Compound & Symmetry & Theory & Remark & Result \\
\hline
KLiNb2O6 & C2, no. 5 & GGA-PBEsol & doubtful & electron effective mass m* 2.74 m_e \\
CoCu2Ni & Cmmm, no. 65 & PET-OMat-S (machine-learned potential) & - & volume per atom 11.3 Å^3/atom \\